TaSn2S4Se2 (P-3m1), Pb substituting for Sn, 1 in 8 by LDA (remark: doubtful: it includes the strain energy of another functional's geometry) => substitutional energy 1.28 eV
anti-ThCr2Si2-type BiLa<sub>2</sub>O<sub>2</sub>, Be<sub>Bi</sub>, 1/5 substitution by r²SCAN => substitutional energy 3.23 eV
Pd<sub>6</sub>VTa (#123), Nb<sub>Ta</sub>, 1/4 substitution by PBEsol => substitutional energy 0.28 eV
In<sub>6</sub>YLa (#123), Al<sub>In</sub> (next to 8 In, 2 La and 2 Y), 1/24 substitution by PET-MAD-S 1.6 (machine-learned potential) => substitutional energy 0.36 eV
Zr<sub>2</sub>Hf<sub>3</sub>C<sub>2</sub>N<sub>3</sub> (#8), Cl<sub>C</sub> (next to 3 Hf and 3 Zr), 1/6 substitution by HSE06 (remark: doubtful: it includes the strain energy of another functional's geometry) => substitutional energy 2.17 eV
Pt<sub>8</sub>Mg (#139), Ag<sub>Pt</sub> (next to 1 Mg and 11 Pt), 1/24 substitution by HSE06 (remark: doubtful: it includes the strain energy of another functional's geometry) => substitutional energy 0.55 eV
AgLaCaSi<sub>3</sub> (#69), As<sub>Si</sub> (site 1 of 2), 1/12 substitution by r²SCAN => substitutional energy -0.20 eV
Cd<sub>2</sub>La<sub>2</sub>PSbO<sub>2</sub> (#99), N<sub>O</sub>, 1/8 substitution by r²SCAN => substitutional energy 4.23 eV
Pd<sub>3</sub>YMg<sub>2</sub> (#123), La<sub>Y</sub>, 1/4 substitution by MS0 (remark: doubtful: it includes the strain energy of another functional's geometry) => substitutional energy 0.65 eV
Pd<sub>2</sub>TiSb (#123), As<sub>Sb</sub>, 1/8 substitution by SevenNet-0 (machine-learned potential) => substitutional energy -0.04 eV
SrGaP (Pnma), Cl substituting for P, 1 in 8 by r2SCAN-L (remark: doubtful: it includes the strain energy of another functional's geometry) => substitutional energy -0.53 eV
T′-phase CuLa<sub>2</sub>O<sub>4</sub>, vanadium-for-Cu substitution, 1/5 substitution by PBEsol => substitutional energy -3.22 eV
Ca2Pt7GaP3 (F222), Se substituting for P (4-fold site), 1 in 12 by r2SCAN+SOC (remark: doubtful: it includes the strain energy of another functional's geometry) => substitutional energy 0.76 eV
Sc<sub>7</sub>Y (#225), La<sub>Y</sub>, 1/4 substitution by MACE-MPA-0 (machine-learned potential) => substitutional energy 0.06 eV
AgCuCdSiTe4 (I-4), Au substituting for Cd, 1 in 5 by MACE-MPA-0+D3(BJ) (machine-learned potential) => substitutional energy 0.81 eV
CoHfSi (#129), Ni<sub>Co</sub>, 1/8 substitution by r²SCAN => substitutional energy -0.16 eV
GaCuPt<sub>2</sub>Sr (#119), Cd<sub>Cu</sub>, 1/5 substitution by SevenNet-0 (machine-learned potential) => substitutional energy -0.20 eV
fluorite-type Sn<sub>2</sub>Pt (#225), Al<sub>Sn</sub>, 1/16 substitution by OFR2 (remark: doubtful: it includes the strain energy of another functional's geometry) => substitutional energy -0.66 eV
NbMo2CrN4 (P3m1), B substituting for N (next to 6 Mo), 1 in 16 by r2SCAN+rVV10 => substitutional energy 0.53 eV
B2 WMo (Pm-3m), Ta substituting for W, 1 in 16 by HSE06 => substitutional energy -0.81 eV
AlZnMg<sub>6</sub> (#187), Hg<sub>Al</sub>, 1/6 substitution by r2SCAN+SOC (remark: doubtful: it includes the strain energy of another functional's geometry) => substitutional energy -0.88 eV
WNbTa<sub>2</sub>C<sub>3</sub> (#160), Ti<sub>Nb</sub>, 1/4 substitution by MACE-MPA-0 (machine-learned potential) => substitutional energy -0.93 eV
Al<sub>11</sub>Hf<sub>5</sub> (#99), Ni<sub>Al</sub> (site 2 of 7), 1/22 substitution by PBEsol => substitutional energy -0.18 eV
Ga<sub>4</sub>Pd<sub>3</sub>Pt (#146), In<sub>Ga</sub> (next to 6 Ga, 6 Pd and 1 Pt), 1/16 substitution by PBEsol => substitutional energy 0.58 eV